We ran r²SCAN on the (100) surface of MnFeB (C2/m) and found that its vacuum work function is 3.9 eV.
When the (110) surface of Ta5W4 (I4/mmm) is calculated with r²SCAN, the vacuum work function is 4.8 eV.
We ran r²SCAN on a NiPt2(210) slab (Pnma, orthorhombic) and found that its vacuum work function is 5.2 eV.
When a FeAl3Si2(100) slab (I4cm, tetragonal) (ISPIN = 1) is calculated with r²SCAN, the vacuum work function is 4.3 eV.
We ran r²SCAN on a SrZnIn2Sn(100) slab (I4mm, tetragonal) and found that its vacuum work function is 3.8 eV.
We ran r²SCAN on the (10-11) surface of PbMo6S8 (R-3) and found that its vacuum work function is 4.5 eV.
We ran r²SCAN on a Ho6BeS5(131) slab (C2/m, monoclinic) and found that its vacuum work function is 2.8 eV.
When a FeNiAl5(001) slab (Cmcm, orthorhombic) (ISPIN = 1) is calculated with r²SCAN, the vacuum work function is 3.8 eV.
When a Dy2Hg3(0001) slab (R-3m, rhombohedral) is calculated with r²SCAN, the vacuum work function is 4.4 eV.
When a Pd4AuB(31-2) slab (C2/m, monoclinic) is calculated with r²SCAN, the vacuum work function is 5.0 eV.
We ran r²SCAN on a Ta5B6(101) slab (Cmmm, orthorhombic) and found that its vacuum work function is 4.3 eV.
When a MnAl2Si(21-30) slab (P6_3/mmc, hexagonal) is calculated with r²SCAN, the vacuum work function is 4.4 eV.
We ran r²SCAN on a Fe7PtN2(112) slab (P4/mmm, tetragonal) and found that its vacuum work function is 5.2 eV.
We ran r²SCAN on the (114) surface of Ca2Pt7InP3 (I-4m2) and found that its vacuum work function is 4.5 eV.
We ran r²SCAN+rVV10 on the (110) surface of NiInSb (F-43m) (no spin) and found that its vacuum work function is 4.5 eV.
We ran GGA-PBEsol on a HoNiCu4(11-20) slab (P-6m2, hexagonal) (ISPIN = 1) and found that its vacuum work function is 4.2 eV.
We ran r²SCAN on a Rh2ZrSi(021) slab (Pnma, orthorhombic) and found that its vacuum work function is 4.1 eV.
When the (11-2) surface of Fe13Si2 (P-1) is calculated with r²SCAN, the vacuum work function is 4.8 eV.
We ran r²SCAN on a Nb3Rh7(100) slab (C2/m, monoclinic) and found that its vacuum work function is 4.0 eV.
When an Y3Cu2Al7(01-12) slab (R-3m, rhombohedral) is calculated with r²SCAN, the vacuum work function is 3.8 eV.
We ran r²SCAN on the (101) surface of Sr2Rh7P6 (P-421m) and found that its vacuum work function is 3.8 eV.
We ran GGA-PBEsol on the (110) surface of TiWCu (P4/nmm) and found that its vacuum work function is 4.7 eV.
We ran r²SCAN on a Ti3Ru4Si(01-18) slab (R-3m, rhombohedral) and found that its vacuum work function is 4.5 eV.
We ran r²SCAN on a Pt6Si5(20-1) slab (P2_1/m, monoclinic) and found that its vacuum work function is 4.9 eV.
We ran r²SCAN on a Ta4Ru(01-18) slab (R-3m, rhombohedral) and found that its vacuum work function is 4.4 eV.
We ran r²SCAN on a Li6Mg(6-4-21) slab (R-3, rhombohedral) and found that its vacuum work function is 3.0 eV.
We ran r²SCAN on an YMg4Pd(012) slab (Pmma, orthorhombic) and found that its vacuum work function is 3.6 eV.
When a BaZr4S8(0001) slab (R-3m, rhombohedral) is calculated with r²SCAN, the vacuum work function is 2.2 eV.
We ran r²SCAN+D4 on a GeSiTe3(10-13) slab (P-31m, trigonal) and found that its vacuum work function is 4.9 eV.
When a rock-salt TbBi(100) slab is calculated with r²SCAN+rVV10, the vacuum work function is 4.0 eV.
When a TmTaB4(10-12) slab (P6/mmm, hexagonal) is calculated with r²SCAN, the vacuum work function is 3.9 eV.
When a BaPt5Ge2(103) slab (Immm, orthorhombic) is calculated with r²SCAN, the vacuum work function is 4.0 eV.